HSE06@PBE predicts that a freestanding sheet of ZrAsBr (remark: doubtful) has an ionization potential of 5.53 eV.
r²SCAN gives face-centered cubic palladium a Drude plasma energy (mean over directions) of 7.277 eV and a resistivity times mean free path, ρλ (mean over directions) of 4.475 10⁻¹⁶ Ω m². As measured, it has a plasma energy of 6.5 eV (crystalline, Drude range up to 0.16 eV, damping 0.16 eV, optical).
GGA-PBE gives trigonal Bi4Mg4SrBa [No. 164] (1 + 1 superlattice) a volume of 33.8 Å³/atom.
DFT-LDA gives a sheet of HfSTe (two layers, turned 180°, S over S) a density of states within about 0.2 eV of the Fermi level of 0.240 states/eV per atom.
PET-OMat-S+D3(BJ) (machine-learned potential) predicts that orthorhombic BeBrCl [No. 55] (1 + 1 superlattice) has a volume of 24.4 Å³/atom.
GGA-PBEsol predicts that ZrNbN2 [P-6m2] has a density of states within about 0.4 eV of the Fermi level of 0.386 states/eV per atom.
LDA+SOC gives a freestanding sheet of zirconium disulfide (two layers, turned 180°, S over Zr) (remark: doubtful) an ionization potential of 6.50 eV.
r²SCAN predicts that orthorhombic Co2CuGe2 [No. 51] has a density of states within about 0.4 eV of the Fermi level of 0.452 states/eV per atom, a spin polarisation near the Fermi level of -2.90 % and a largest spin moment on one atom of 0.735 μB.
GGA-PBEsol predicts that trigonal Cu2Au [No. 164] has a volume of 13.6 Å³/atom.
r²SCAN gives La6LuSc [Pmm2] (3 + 3 superlattice) a formation energy of 0.05 eV/atom.
r²SCAN+rVV10 predicts that a freestanding sheet of SbGaSe2S (remark: doubtful: it includes the strain energy of another functional's geometry) has a formation energy of -0.36 eV/atom.
MACE-MPA-0 (machine-learned potential) predicts that Cd2AsH [P4/mmm] has a formation energy of 0.14 eV/atom.
HSE06@PBE gives a freestanding sheet of lead bromide (two layers, turned 180°, Br over a deeper Br) an electron affinity of 4.05 eV.
PBE+D3(BJ) predicts that trigonal tungsten sulfoselenide [No. 164] (4 + 4 superlattice) has a volume of 18.6 Å³/atom.
HSE03 predicts that a freestanding sheet of cadmium chloride (two layers, parallel, Cl over a deeper Cl) has an electron affinity of 3.85 eV.
PBE+D3(BJ) gives tetragonal InBSb2 [No. 115] a density of states within about 0.4 eV of the Fermi level of 0.171 states/eV per atom.
vdW-DF-cx gives YAgSn [P63mc] a density of states within about 0.4 eV of the Fermi level of 0.209 states/eV per atom.
GGA-PBEsol predicts that AuCuPd [P2/c] (2 + 2 superlattice) has a density of 14.01 g/cm³, a mean distance to the nearest neighbour of 2.629 Å, a lattice constant a of 6.624 Å, a lattice constant b of 5.514 Å, a lattice constant c of 4.765 Å and a β of the conventional cell of 90.36 °.
GGA-PBEsol gives rhombohedral Ta2LiKO6 [No. 146] a formation energy of -2.70 eV/atom.
r²SCAN predicts that orthorhombic ordered PtGe0.5Si0.5 [No. 26] has a volume of 15.8 Å³/atom.
PBE+D3 gives a freestanding sheet of ordered GaTe0.5Se0.5 (two layers, turned 180°, Se over a hollow) (remark: doubtful) an ionization potential of 4.65 eV.
GW (G0W0 from PBE) predicts that tetragonal BST50 [No. 123] (1 + 1 superlattice) has a computed band gap of 3.17 eV. In the lab, Ba0.5Sr0.5TiO3 (alloy, Pm-3m) shows an optical gap of 3.05 eV (film, spin-coated at 5500 rpm on Si(100), annealed 850 C, reflectance Tauc plot).
DFT-LDA gives hexagonal HfSi2C3 [No. 186] a volume of 11.9 Å³/atom.
r²SCAN predicts that a freestanding sheet of gallium antimonide (two layers, turned 180°, Sb over Sb) has a density of states within about 0.2 eV of the Fermi level of 0.390 states/eV per atom.